First-principles data

Cu2PbGeS4 (space group I-4), -2.4% biaxial strain in the (001) plane by WC -> calculated band gap 0.56 eV; vs expt.: unstrained Cu2PbGeS4 (phase not stated): band gap 1.55 eV (trigonal)